According to PET-MAD-S 1.6 (machine-learned potential), monoclinic Ca$_{2}$Al$_{3}$SnGe$_{4}$ (space group Cm, monoclinic) (remark: doubtful: the cell and its end members may not have kept one structure) has a mixing energy relative to CaAl$_{2}$Ge$_{2}$ and CaSn$_{2}$Ge$_{2}$ in the P$\bar{3}$m1 structure of 45.74 meV atom⁻¹.